amorphous InGaZnO4 of low density (5.24 g/cm³), O atom (bonded to 1 In, 1 Ga and 1 Zn; 3.28 Å from the defect) at an O vacancy holding one H (charge -1; as H on metal; the missing O was bonded to 1 In, 1 Ga and 1 Zn; nearest metals Zn at 1.5 Å, Ga at 1.9 Å, In at 2.2 Å, Zn at 2.7 Å and In at 3.1 Å) by LAK on r2SCAN geometries (remark: such values missed their lab check; a learned potential made the glass; metals trap two of the electrons, and in HSE06 such forms are almost never as stable as charge +1) -> ¹⁷O quadrupolar coupling constant C_Q 4.57 MHz